DFT results

reaction Mo((CH3)3CN)2(N(CH3)2)2* → Mo((CH3)3CN)(N(CH3)2)2* + (CH3)3CN* on Mo(321) precovered with 1.8 (CH3)3CN per nm², periodic surface cell of 1.67 square nanometres
functional: r²SCAN+rVV10//rev-vdW-DF2
remark: the same calculation in rev-vdW-DF2 missed its lab check on clean surfaces' barriers; the clean surface's value is doubtful
energy of the transition state less that on the clean surface, both relative to the gas: 1.61 eV